Simulation summary

amorphous HfO2 with 6.7 OH per nm², reaction O-[C5H10F3Si]* + Hf(NMe2)4 → O-Hf(NMe2)3* + [C5H10F3Si]NMe2 (Hf(NMe2)4 = tetrakis(dimethylamido)hafnium) at a full inhibitor layer of (dimethylamino)dimethyl(3,3,3-trifluoropropyl)silane (bound by SiMe2(C2H4CF3)(NMe2) + H* → SiC5H10F3* + C2H7N; 1.7 per nm²), 1.19 nm² cell, gas at 10 Pa by transition-state theory on optB88-vdW//r2SCAN+rVV10 (remark: not checked against measurements; an unconfirmed saddle; one patch of a glass that a learned potential made; other bonds change too; with estimated vibrations) → log10 of the net turnover frequency in s⁻¹ at 150 °C, neglecting competing reactions -13.4, log10 of the net turnover frequency in s⁻¹ at 250 °C, neglecting competing reactions -12.5, log10 of the net turnover frequency in s⁻¹ at 350 °C, neglecting competing reactions -11.8
bare W(110), reaction Al(iBu)3 → Al(iBu)2* + iBu* (Al(iBu)3 = triisobutylaluminium) at a full inhibitor layer of (dimethylamino)trimethylsilane (bound by SiMe3(NMe2) → SiC5H14N* + ½ H2; 2.0 per nm²), less one molecule per cell,, 1.48 nm² cell, gas at 10 Pa by transition-state theory on rev-vdW-DF2//r2SCAN+rVV10 (remark: not checked against measurements; from a constrained structure, not a true saddle; with estimated vibrations) → activation energy of the reaction from the adsorbed state, from the local Arrhenius slope at 250 °C 0.07 eV, common logarithm of the forward reaction rate coefficient (per second, from the adsorbed state) at 250 °C 12.4, log10 k_r (reverse reaction, k_r in s⁻¹) at 250 °C 11.4, log10(forward TOF / s⁻¹) at 250 °C, without the back reaction 4.2
bare Ru(0001), reaction [C2H3O2]* + HfCp2Me2 → Me* + [C2H3O2]Hf(C5H5)2Me* (HfCp2Me2 = bis(cyclopentadienyl)dimethylhafnium) at a full inhibitor layer of acetic acid (bound by AcOH → C2H3O2* + ½ H2; 7.6 per nm²), less one molecule per cell,, 1.57 nm² cell, gas at 10 Pa by transition-state theory on optB88-vdW//r2SCAN+rVV10 (remark: not checked against measurements; a product has no bond to the surface, and might desorb; an unconfirmed saddle; with estimated vibrations) → log10 of the net turnover frequency in s⁻¹ at 150 °C, neglecting competing reactions -18.7, log10 of the net turnover frequency in s⁻¹ at 250 °C, neglecting competing reactions -15.8, log10 of the net turnover frequency in s⁻¹ at 350 °C, neglecting competing reactions -13.8
α-cristobalite SiO₂(101) slab terminated with OCH₃ at 4.9 groups/nm², MoOCl4 adsorbed, 1.63 nm² cell by transition-state theory on ωB97M-V//r2SCAN+rVV10 (remark: not checked against measurements) → Arrhenius activation energy of molecular desorption at 250 °C 0.70 eV, log10(k_des/s⁻¹) for molecular desorption at 150 °C 9.0, log10(k_des/s⁻¹) for molecular desorption at 250 °C 10.6, log10(k_des/s⁻¹) for molecular desorption at 350 °C 11.7, log10(k_des/s⁻¹) for molecular desorption at 450 °C 12.4